DFT results

formula  space group  system  theory  off-diagonal share of the lattice thermal conductivity at 300 K in an MLIP-based BTE calculation [%]  fraction of the scattering of heat-carrying phonons arising from four-phonon (4ph) processes at 300 K in a Boltzmann transport calculation with a machine learning interatomic potential (MLIP) [%]  phonon MFP at 50% of cumulative κ_L at 300 K from the Boltzmann transport equation with an MLIP [nm]  BTE-calculated a-axis lattice thermal conductivity κ_L at T = 300 K using a machine learning potential (MLP) [W/mK]  κ_lat along the b axis at 300 K from the phonon Boltzmann equation with a machine-learned potential [W/mK]  phonon thermal conductivity along the c axis at 300 K from the BTE with an ML potential [W/mK]
InGa5N6  P31m  temperature: 300  Boltzmann equation in PET-MAD, on a structure that the potential relaxed and DFT didn't  0.25  3.9  316.5  80.22  80.22  89.16
LiAgSn2Si3As6  I222  temperature: 300  Boltzmann equation in PET-MAD, on a structure that the potential relaxed and DFT didn't  10.43  8.9  32.0  1.27  1.48  1.57
ferric fluoride (FeF3)  R-3c  temperature: 300  Boltzmann equation in PET-OMat, on a structure that the potential relaxed and DFT didn't  8.09  11.7  8.6  5.31  5.31  7.62
AgSrLaTe3  Pnma  temperature: 300  Boltzmann equation in PET-MAD, on a structure that the potential relaxed and DFT didn't  15.03  9.6  13.8  0.75  1.33  0.64
Ba7PbMn6O20  Cm  temperature: 300  Boltzmann equation in PET-OMat, on a structure that the potential relaxed and DFT didn't  36.03  10.7  5.6  0.76  1.47  1.24
MgZnSiO4  Imma  temperature: 300, grain: 20  Boltzmann equation in PET-MAD, on a structure that the potential relaxed and DFT didn't  5.53  7.6  46.4  10.48  10.28  10.36
Rb2Ni2S3O12  P213  temperature: 300  Boltzmann equation in PET-OMat, on a structure that the potential relaxed and DFT didn't  49.00  14.0  15.6  0.94  0.94  0.94
CsCuO2  Cmcm  temperature: 300  Boltzmann equation in PET-MAD, on a structure that the potential relaxed and DFT didn't  5.00  20.0  7.1  0.57  0.68  8.96
Sr2Al2TiGeO6(BO3)2  P-3  temperature: 300  Boltzmann equation in PET-MAD, on a structure that the potential relaxed and DFT didn't  11.10  9.1  9.9  5.58  5.58  1.80
Be2GeSiN4  I-4  temperature: 300  Boltzmann equation in PET-MAD, on a structure that the potential relaxed and DFT didn't  0.11  1.5  228.4  84.25  84.25  89.16
K2LiAsO4  C2/m  temperature: 300  Boltzmann equation in PET-MAD, on a structure that the potential relaxed and DFT didn't  29.00  22.0  5.1  1.59  1.36  1.03
CuPdO2  Pmmm  temperature: 300  Boltzmann equation in PET-OMat, on a structure that the potential relaxed and DFT didn't  0.31  8.6  71.1  28.69  48.00  30.31